Computed values

At the r2SCAN level, Ti3Ir4Al [Pmma] shows a density of electronic states at εF of 0.73 per eV per atom.